DFT results

Within r²SCAN, trigonal Ag<sub>3</sub>Pt<sub>4</sub>Ir (space group P3m1, No. 156) (remark: doubtful) is found to have a net spin moment of 0.15 μ_B/atom. tetragonal MoErO<sub>4</sub> (space group I4<sub>1</sub>/amd, No. 141) was studied in GGA-PBEsol, where its formation energy equals -2.59 eV per atom. orthorhombic SnSi<sub>5</sub> (space group Fmm2, No. 42) was studied in GW (G₀W₀@r2SCAN), where its theoretical energy gap equals 0.53 eV. Within LDA, rhombohedral Al<sub>4</sub>CdSb<sub>4</sub>Se (space group R3m, No. 160) (+2.4% uniaxial strain parallel to [11-20]) is found to have an average electron effective mass of 0.09 m₀. CsRb2Ag3As2 (space group R-3m) (-4.5% biaxial strain in the (0001) plane) was studied in DD-RSH-CAM, where its theoretical energy gap equals 2.06 eV. triclinic BiGaInCoLa (space group P-1, No. 2) (Pmmm site ordering) was studied in GGA-PBEsol, where its density of electronic states g(E) within roughly 0.4 eV on either side of the Fermi level equals 0.614 states/eV per atom. trigonal TaSiC<sub>2</sub> (space group P3m1, No. 156) (+1.6% biaxial strain parallel to (0001)) was studied in LDA, where its density of electronic states g(E) within roughly 0.4 eV on either side of the Fermi level equals 0.334 states/eV per atom. Within r²SCAN, orthorhombic CdPb<sub>2</sub>S<sub>2</sub>Se (space group Imm2, No. 44) (shear strain of +0.75% between the [001] and [100] directions) is found to have a harmonic average of the effective mass of holes over crystal directions of 0.261 m₀, an energy relative to the unstrained structure of 0.136 meV/atom and a shear stress component of 0.229 GPa. Ni3AgPb2Bi (space group Cm) was studied in optPBE-vdW, where its theoretical energy gap equals 0.00 eV. Within PET-MAD-S 1.6 (machine-learned potential), hexagonal Al<sub>2</sub>GaLa<sub>2</sub>Sb (space group P-6m2, No. 187) is found to have an elastic modulus C<sub>44</sub> of 39.64 GPa, a Poisson's ratio from the Hill-averaged bulk and shear moduli of 0.292, a v<sub>L</sub> (polycrystal) of 4.417 km s⁻¹, an isotropic aggregate V<sub>S</sub> of 2.393 km s⁻¹ and a Θ<sub>D</sub> (elastic) of 269.6 K. Co2PdSiO4 (space group Fmm2) (+1.5% biaxial strain in the (001) plane) was studied in mBEEF, where its largest on-site spin moment equals 2.527 Bohr magnetons, its energy relative to the unstrained structure equals 1.881 meV/atom and its average of the two in-plane principal stresses (tension taken as positive) equals 2.193 GPa. tetragonal zirconium germanate (space group P4/nbm, No. 125) (-1% biaxial strain parallel to (001)) was studied in r²SCAN, where its average electron effective mass equals 1.12 m₀.